Calculated properties

According to HSE06, Cu<sub>2</sub>InAlTe<sub>4</sub> in No. 82 has a theoretical band-gap energy of 1.50 eV.